Simulation summary

diamond cubic Si in Fd-3m, Al on Si's site next to S on Si's site, charge 0, spin 1/2, about Cs symmetry, nucleus: Si with 4 Si at 2.35 to 2.36 Å, 3.66 Å from the atom with the most spin
functional: hybrid DFT (HSE06)
remark: the isotropic part lacks core polarization
²⁹Si Fermi contact term: -21.5 MHz
anisotropic ²⁹Si hyperfine constant b (A∥ = a + 2b): -1.35 MHz